DFT results

We ran r²SCAN+rVV10 on a film of Ir(111) [Fm-3m] on Nb(111) [Im-3m] and found that its work of separation is 4.96 J/m², its shortest distance across is 2.50 Å and its contact potential is 1.72 eV.

We ran r²SCAN+rVV10 on Fm-3m MgS(100) on P-3m1 SrMg2N2(10-11) and found that its work of separation is 0.804 J/m², its shortest distance across is 2.15 Å and its interface dipole is 1.02 eV.

We ran r²SCAN+rVV10 on a film of Al2O3(100) [C2/m] on GaAs(100) [F-43m] and found that its work of separation is 0.468 J/m², its shortest distance across is 2.18 Å and its interface dipole is -0.877 eV.

We ran r²SCAN+rVV10 on P63/mmc Ti3Al(10-10) on F-43m CuI(100), fit 2 (remark: this method failed a lab check: work of separation) and found that its work of separation is 1.85 J/m².